* interstitial O in amorphous InGaZnO4 of low density (4.75 g/cm³), at a site where it rests at charge 0 as a peroxide ion, with O bonded to Ga at 1.90 Å, In at 2.28 Å, and O bonded to Zn at 2.15 Å, In at 2.25 Å, In at 2.26 Å: DFT-HSE06 (remark: a learned potential made the glass; not checked against measurements, and a related check on crystals missed; a single hole may be bound too weakly; one site in one model) (0/-1) level's depth below the conduction band minimum 0.72 eV, acceptor ionization energy (0/-1) 1.89 eV